Compound  Space group  Theory  Volume per atom [Å³/atom]
Hf₃ZrZnGa₁₁  P4mm  DFT-r2SCAN  17
Co₂HfSi  Cmcm  DFT-r2SCAN  13
Mg₂HfTaN₄  P2/m  DFT-r2SCAN  11
AgPtCl₂F₄  C2/m  DFT-r2SCAN  16
Zn8GaAl6  P-3  DFT-r2SCAN  16
La₂Pt₃Sb  Fmmm  DFT-r2SCAN  24
Sc₂Ga₃  Cmcm  DFT-r2SCAN  18
Sr2Pd6SnAs  R-3m  DFT-r2SCAN  22